O interstitial near the interface of SiO2 on the (0001) and (000-1) faces of 4H-SiC, model 3, 0.1 Å into the 4H-SiC from interface 1, the Si face, (0001), of 4H-SiC against SiO2, bonded to 1 C + 1 Si at charge 0; HISS (remark: one site in one model; shallow levels aren't counted); thermodynamically stable charge state over the entire 4H-SiC band gap: 0.00 e